Q: What does HISS give for the complex formed by interstitial H and C incorporated on the O sublattice in baddeleyite-type HfO2 (oxygen site having 3 hafnium neighbours, mean distance 2.08 Å, excess of spin-up over spin-down worth 0 μB at charge +3 and 1 μB at charge +2, charge +2 relaxed to a metastable form) (remark: it has rearranged away from the named sites; one charge is never the lowest (negative U); such barriers missed their lab check, and real ones can be far lower)?
A: The electron capture barrier from Marcus theory (initial charge state +3) is 0.00 eV.

Task: estimate the r2SCAN result for a Pd substitutional in Si (total magnetic moment 1 μB for q = +1 and 0 μB for q = 0) (remark: the spin is unsure; such barriers missed their lab check, and real ones can be far lower).
Answer: Marcus activation energy for hole capture by the defect in charge state 0 0.01 eV

Task: estimate the HSE06 result for a vacancy of O next to a vacancy of O in beta-Ga2O3 [C2/m] (on the O site with 3 Ga neighbours at a mean 1.87 Å and the O site with 3 Ga neighbours at a mean 1.87 Å, net spin 1 μB at charge +1 and 0 μB at charge 0, in a metastable form at charge +1) (remark: one charge is never the lowest (negative U); the carrier changes its orbital on the way; the host also self-traps holes; such barriers missed their lab check, and real ones can be far lower).
Answer: Marcus activation energy for hole capture by the defect in charge state 0 0.08 eV

Q: What does HISS give for the complex formed by interstitial H and Mg incorporated on the Si sublattice in alpha-quartz SiO2 (total magnetic moment 1 μB for q = 0 and 0 μB for q = -1) (remark: one vibration describes it poorly; the carrier changes its orbital on the way; such barriers missed their lab check, and real ones can be far lower)?
A: The Marcus activation energy for hole capture by the defect in charge state -1 is 0.12 eV.

Task: estimate the HSE06 result for interstitial Ni in 4H-SiC (net spin moment: 2 μB for charge +2, 1 μB for charge +1, metastable defect configuration for charge +1) (remark: such barriers missed their lab check, and real ones can be far lower).
Answer: electron capture barrier from Marcus theory (initial charge state +2) 2.04 eV, classical hole capture barrier at charge +1 from the configuration coordinate diagram 0.00 eV and Marcus activation energy for hole capture by the defect in charge state +1 0.00 eV